Q: What does r2SCAN-D4//ωB97X-D3(BJ) give for the process H₂CN(g) + e⁻ → CH₂(g) + N⁺(g) + 2e⁻ (parent molecule: methaniminyl radical) (remark: not checked against measurements)?
A: The thermochemical threshold energy at 0 K is 21.03 eV.

Q: What does PBE0-D3(BJ)//ωB97X-D3(BJ) give for the gas-phase dissociative electron attachment e⁻ + GeCl3(NHMe) → GeCl3⁻ + NHMe (remark: not checked against measurements)?
A: The thermochemical threshold energy at 0 K is -0.59 eV.

Task: estimate the B2GP-PLYP-D3(BJ)//ωB97X-D3(BJ) result for the gas-phase electron-impact dissociative ionization ZrF₃(OH) + e⁻ → OH⁺ + ZrF₃ + 2e⁻ (remark: not checked against measurements).
Answer: thermochemical threshold energy at 0 K 18.49 eV

Task: estimate the r2SCAN-D4//ωB97X-D3(BJ) result for the gas-phase dissociative ionization e⁻ + MnO2F → MnO2 + F⁺ + 2 e⁻ (remark: not checked against measurements; a ground state's spin is unsure).
Answer: thermochemical threshold energy at 0 K 22.20 eV